DFT results

| formula | symmetry | case | functional | remark | result |
|---|---|---|---|---|---|
| Ga4PN3 | #215 | at p = 10 GPa | DFT (LDA) | - | volume 12.3 Å³/atom |
| CdPbS2 | #140 | - | DFT-r2SCAN | - | volume 22.8 Å³/atom |
| Sn2Cu3Ag3 | #6 | under biaxial strain of +2% in the (100) plane, other dimensions fixed | DFT-PBEsol | - | density of states within about 0.2 eV of the Fermi level 0.284 states/eV per atom; energy relative to the unstrained cell 9.699 meV/atom; mean in-plane stress, positive in tension 4.540 GPa |
| ordered Zr0.5Ti0.5O2 | #65 | -1.6% isotropic strain within the (100) plane | PET-OMAD-S (machine-learned potential) | - | lowest optical phonon at the zone centre (negative if imaginary) -35.17 cm⁻¹ |
| InGaAl4N6 | P3m1 | at 2.5 GPa | PBE0@PBE | - | calculated smallest direct gap 3.323 eV |
| GeSi2 | #15 | -1.2% isotropic strain within the (001) plane | GFN1-xTB (tight binding) | - | energy relative to the unstrained cell 3.611 meV/atom; mean in-plane stress, positive in tension -2.144 GPa |
| FeS | - | free-standing 2D crystal | HSEsol | doubtful: this k-mesh is coarse for a metal | work function 5.22 eV |
| Cr3Ge | Pm-3m | -1.5% biaxial strain in the (111) plane | DFT-PBE | - | mean Fermi velocity 2.344 10⁵ m/s; energy relative to the unstrained cell 5.107 meV/atom; mean in-plane stress, positive in tension -4.615 GPa |